Within rev-vdW-DF2//r2SCAN+rVV10, the etch step (*Si)GeHCl2 → *SiH + GeCl2(g) (GeCl2 leaving) on Si(111):H (1 H per top Si) (1.15 nm² slab model) (remark: r2SCAN+rVV10 missed its lab check on barriers) is found to have an activation barrier of 1.44 eV and a reverse barrier (from the adsorbed products) of 1.13 eV. Within ωB97M-V//r2SCAN+rVV10 with a CCSD(T) cluster correction, the reaction BH3(g) → BH2* + H* (dissociative adsorption) at the two atoms of one dimer (bare Ge and bare Ge) on otherwise H-covered Si(001)-2×1 (2.36 nm² cell) (remark: r2SCAN+rVV10 missed its lab check on barriers) is found to have an activation barrier (from the adsorbed state) of 0.00 eV, a transition-state energy (relative to the separated reactants) of -1.54 eV and a reverse barrier of 0.15 eV.